We ran r2SCAN on TiMnFeGa [F4̄3m] and found that its λ at the reflectance dip is 520 nm and its reflectance at the dip is 44 %.
When Nd₃S₂Br₅ [Pnma] is calculated with r²SCAN+rVV10 (remark: 4f levels left out), the convex hull distance ΔE_hull is 0.0 meV per atom and the density ρ is 5.37 g cm⁻³.
We ran r2SCAN on Zr₄Zn₂In₅ [P2/m] and found that its ε2^inter(3 eV) is 17 and its ε2^inter(5 eV) is 12.
We ran r²SCAN+rVV10 on C4H12FNO4Os [Aem2] and found that its average Bader volume of N is 7.3 Å3, its average Bader volume of H is 5.5 Å3, its average Bader volume of Os is 10.9 Å3, its average Bader volume of C is 9.1 Å3, its average Bader volume of O is 17.1 Å3 and its average Bader volume of F is 14.7 Å3.
We ran HSE06 on CuPaSn2S5 [Cmc21] and found that its calculated smallest valence-to-conduction band separation at the same k-point is 1.30 eV, its calculated energy gap including spin-orbit interaction is 1.08 eV and its calculated SOC-corrected minimum direct gap is 1.25 eV.
When La5HgTe4 [I4/m] is calculated with r²SCAN+rVV10, the lanthanum 5d occupation number per atom is 2.3, the EF-referenced center of mass of the occupied La 5d partial DOS is -2.46 eV, the lanthanum 4f occupation number per atom is 0.2, the EF-referenced center of mass of the occupied La 4f partial DOS is -2.13 eV, the mercury 5d occupation number per atom is 9.8 and the EF-referenced center of mass of the occupied Hg 5d partial DOS is -7.50 eV.
In the lab, NbF5 (monoclinic, C2/m) shows a density of 3.54 g/cm³ (calculated from X-ray cell). When niobium(V) fluoride [Pmc2₁] is calculated with r²SCAN+rVV10, the convex hull distance ΔE_hull is 28 meV per atom, the energy of cohesion is 5.20 eV per atom and the density ρ is 3.20 g cm⁻³.
We ran r2SCAN on CaPd₁₂Bi₃ [P4/mmm] and found that its average Bader volume of Ca is 11.4 Å3, its average Bader volume of Pd is 17.3 Å3 and its average Bader volume of Bi is 18.6 Å3.
When Cs3Pu2Cl8 [P-1] is calculated with r²SCAN+U, the average volume per atom is 38.8 Å³ per atom.
We ran r²SCAN+rVV10 on Cm2BrCl5 [Pm] and found that its total magnetization is 0.00 μB per formula unit.
When Ag2H2F5 [C2/m] is calculated with HSE06, the maximum magnitude of the atomic-sphere moment μ(Ag) is 0.32 μ_B and the maximum magnitude of the atomic-sphere moment μ(F) is 0.14 μ_B.
When CoRhSb2 [P-3m1] is calculated with r2SCAN, the Sb-site Vzz is 8.82 ×10²¹ V/m², the Sb quadrupolar asymmetry parameter ηQ is 0.02, the Sb quadrupolar coupling constant CQ (absolute value) is 116 MHz and the highest NQR transition frequency for Sb is 34.7 MHz.
We ran r2SCAN on Cu5Au2Zn5 [C2/m] and found that its nearest-neighbour Cu–Zn distance is 2.52 angstrom, its nearest-neighbour Cu–Cu distance is 2.58 angstrom and its nearest-neighbour Au–Zn distance is 2.65 angstrom.
We ran r2SCAN on MgPd₈Cu₂ [C2/m] and found that its average Bader volume of Mg is 5.3 Å3, its average Bader volume of Pd is 16.4 Å3 and its average Bader volume of Cu is 11.3 Å3.
We ran r2SCAN on CsCl-type GdCd and found that its formation energy per atom is -0.36 eV per atom.
When CaLaCo₄Ge₄ [P4/mmm] is calculated with r2SCAN, the stiffness coefficient c11 is 189 GPa, the stiffness coefficient c12 is 37.0 GPa, the stiffness coefficient c13 is 67.1 GPa, the stiffness coefficient c33 is 142 GPa, the stiffness coefficient c44 is 64.8 GPa and the stiffness coefficient c66 is 62.1 GPa.